DFT results

Calculations on two-layer pseudowollastonite (monocalcium silicate) (C2/c, monoclinic) with r2SCANh (remark: without LO-TO splitting) yield a highest zone-center phonon frequency of 1186 cm-1.